Computed values

Task: estimate the RPBE result for germanium in Fd3̄m, No. 227 ([112̄] shear on (111) at fixed hydrostatic p = 4 GPa, other σ_ij relaxed, σ and ε taken with respect to the unsheared state at p) (remark: not checked against measurements).
Answer: ideal shear strength (first maximum of the true stress) 4.71 GPa and engineering shear strain γ_m corresponding to the stress maximum 24.5 %

Task: estimate the RPBE result for Ir in Fm-3m (under a constant hydrostatic tension of 2 GPa, in shear on (111) along [11-2], other stresses relaxed, stress and strain counted from the hydrostatic state) (remark: not checked against measurements; in r2SCAN an instability sets in before the peak).
Answer: ideal shear strength (first maximum of the true stress) 17.4 GPa and engineering shear strain γ_m corresponding to the stress maximum 15 %

Task: estimate the PBEsol result for gallium(III) nitride in P6₃mc, No. 186 (wurtzite-type, sheared along [1̄21̄0] on (101̄1) with the remaining stresses relaxed to zero) (remark: the same calculation in r2SCAN missed its lab check).
Answer: ideal shear strength (first maximum of the true stress) 22.3 GPa

Q: What does r²SCAN give for an ordered alloy with Ga substituting for 1 of 8 In atoms in indium(III) phosphide in F4̄3m, No. 216 (In₇GaP₈ (F4̄3m), uncharged cell, pure shear stress on (111) along [112̄], other stresses zero) (remark: not checked against measurements; earlier instabilities weren't tested)?
A: The ideal shear strength (first maximum of the true stress) is 4.96 GPa, the engineering shear strain γ_m corresponding to the stress maximum is 38.5 % and the change in ideal shear strength relative to the pure host is 4.3 %.

Task: estimate the r²SCAN result for cerium(IV) oxide in Fm3̄m, No. 225 (cubic fluorite, shear plane (111), shear direction [112̄], all other σ_ij = 0) (remark: this method missed its lab check; in r2SCAN an instability sets in before the peak).
Answer: ideal shear strength (first maximum of the true stress) 16.5 GPa and ideal-strength-to-shear-modulus ratio 0.186

Task: estimate the r²SCAN result for Ga2O3 in C2/m (β-gallia-type structure, axes b < c < a, β = 104°, in shear on (100) along [00-1], other stresses relaxed) (remark: this method missed its lab check).
Answer: ideal shear strength (first maximum of the true stress) 15.5 GPa and ideal-strength-to-shear-modulus ratio 0.183

Q: What does PBEsol give for palladium in Fm3̄m, No. 225 (sheared along [11̄0] on (111), cell otherwise free to relax) (remark: the same calculation in r2SCAN missed its lab check)?
A: The ideal shear strength (first maximum of the true stress) is 2.84 GPa.

Task: estimate the HSE06 on r²SCAN geometries result for aluminum nitride in P6₃mc, No. 186 (wurtzite-type, sheared along [112̄3̄] on (112̄2) with the remaining stresses relaxed to zero) (remark: the same calculation in r2SCAN missed its lab check).
Answer: τ_ideal (est. at r2SCAN γ_peak) 13.7 GPa

Q: What does HSE06 on r²SCAN geometries give for an ordered alloy with Bi on 1 of 16 Si sites in Si in Fd-3m (neutral Si15Bi cell of symmetry F-43m, in shear on (111) along [11-2], other stresses relaxed) (remark: not checked against measurements; another distortion may set in much earlier; earlier instabilities weren't tested)?
A: The τ_ideal (est. at r2SCAN γ_peak) is 7.54 GPa.

Task: estimate the HSE06 on r²SCAN geometries result for C in Fd-3m (in shear on (111) along [-1-12], other stresses relaxed) (remark: the same calculation in r2SCAN missed its lab check).
Answer: τ_ideal (est. at r2SCAN γ_peak) 147.8 GPa

Task: estimate the PBEsol result for ruthenium aluminide in Pm3̄m, No. 221 (sheared along [1̄1̄1] on (123), cell otherwise free to relax) (remark: the same calculation in r2SCAN missed its lab check; in r2SCAN an instability sets in before the peak).
Answer: ideal shear strength (first maximum of the true stress) 16.4 GPa

Q: What does HSE06 on r²SCAN geometries give for lithium tantalate in R3c, No. 161 (LiNbO₃-type phase, under pure shear stress on (0001) along [11̄00]) (remark: the same calculation in r2SCAN missed its lab check)?
A: The τ_ideal (est. at r2SCAN γ_peak) is 7.59 GPa.

Task: estimate the r²SCAN result for gallium(III) arsenide in F4̄3m, No. 216 (sheared along [110] on (001), cell otherwise free to relax) (remark: this method missed its lab check).
Answer: ideal shear strength (first maximum of the true stress) 11.6 GPa and ideal-strength-to-shear-modulus ratio 0.195

Task: estimate the RPBE result for RhAl in Pm-3m (in shear on (112) along [-1-11], other stresses relaxed) (remark: the same calculation in r2SCAN missed its lab check).
Answer: ideal shear strength (first maximum of the true stress) 11.9 GPa

Q: What does RPBE give for TaN in Fm-3m (in shear on (001) along [110], other stresses relaxed) (remark: the same calculation in r2SCAN missed its lab check; in r2SCAN the structure is unstable, or nearly so, even before it's strained; another distortion may set in much earlier; earlier instabilities weren't tested)?
A: The ideal shear strength (first maximum of the true stress) is 23.1 GPa.

Task: estimate the RPBE result for WSi2 in I4/mmm (C11b structure, in shear on (001) along [100], other stresses relaxed) (remark: the same calculation in r2SCAN missed its lab check; in r2SCAN an instability sets in before the peak).
Answer: ideal shear strength (first maximum of the true stress) 36.1 GPa

Q: What does PBEsol give for nickel in Fm3̄m, No. 225 (sheared along [100] on (001), cell otherwise free to relax) (remark: this method missed its lab check)?
A: The ideal shear strength (first maximum of the true stress) is 12.2 GPa and the ideal-strength-to-shear-modulus ratio is 0.081.

Task: estimate the PBEsol result for tantalum metal in Im3̄m, No. 229 (sheared along [1̄1̄1] on (112) with all other stress components relaxed to a constant 2 GPa hydrostatic tension, stress and strain in excess of their hydrostatic values) (remark: not checked against measurements; in r2SCAN an instability sets in before the peak).
Answer: ideal shear strength (first maximum of the true stress) 6.73 GPa and engineering shear strain γ_m corresponding to the stress maximum 19.6 %

Q: What does r²SCAN give for strontium titanium oxide in Pm3̄m, No. 221 (cubic perovskite phase, pure shear stress on the (001) plane in the [100] direction) (remark: this method missed its lab check; in r2SCAN the structure is unstable, or nearly so, even before it's strained; earlier instabilities weren't tested)?
A: The ideal shear strength (first maximum of the true stress) is 32.1 GPa.

Q: What does RPBE give for W in Im-3m (in shear on (123) along [11-1], other stresses relaxed) (remark: the same calculation in r2SCAN missed its lab check)?
A: The ideal shear strength (first maximum of the true stress) is 19.1 GPa.

Task: estimate the r²SCAN result for aluminium oxide in R3̄c, No. 167 (corundum prototype, shear system (0001)[21̄1̄0], all other strains free to relax) (remark: this method missed its lab check).
Answer: ideal shear strength (first maximum of the true stress) 19.2 GPa and ideal-strength-to-shear-modulus ratio 0.128

Task: estimate the r²SCAN result for zirconium diboride in P6/mmm, No. 191 (AlB₂-type phase, under pure shear stress on (101̄1) along [1̄21̄0]) (remark: this method missed its lab check).
Answer: ideal shear strength (first maximum of the true stress) 46.9 GPa and ideal-strength-to-shear-modulus ratio 0.181